Computed values

tetragonal In2 Mg1 P4 Si1 (I-42m) / r2SCAN+rVV10 / volumetric mass density: 3.66 g/cm3 / cohesive energy of the solid: 3.69 eV/atom